First-principles data

| compound | symmetry | method | result |
|---|---|---|---|
| Ti₂MnRh intermetallic | P4/mmm, tetragonal | r2SCAN | 3d-projected electron count per Ti site in the occupied bands 2.8; barycentre of the filled part of the Ti 3d band referenced to the Fermi energy -2.36 eV; 3d-projected electron count per Mn site in the occupied bands 6.0; barycentre of the filled part of the Mn 3d band referenced to the Fermi energy -1.64 eV; 4d-projected electron count per Rh site in the occupied bands 8.3; barycentre of the filled part of the Rh 4d band referenced to the Fermi energy -3.56 eV |
| BaLaAgS3 | Pnma | r2SCAN+rVV10 | 4d-projected electron count per Ag site in the occupied bands 9.8; VBM-referenced center of mass of the occupied Ag 4d partial DOS -3.74 eV; 5p-projected electron count per Ba site in the occupied bands 6.0; VBM-referenced center of mass of the occupied Ba 5p partial DOS -12.44 eV; 5d-projected electron count per La site in the occupied bands 1.7; 4f-projected electron count per La site in the occupied bands 0.2 |
| indium selenide (In₃Se) | Imma, orthorhombic | r2SCAN+rVV10 | mean Bader basin volume V_Bader of In 25.6 Å3; mean Bader basin volume V_Bader of Se 29.0 Å3 |
| TiHSeCl | R3m, rhombohedral | r2SCAN + SOC | spin splitting ΔEVB 140 meV; spin splitting ΔCB 17 meV |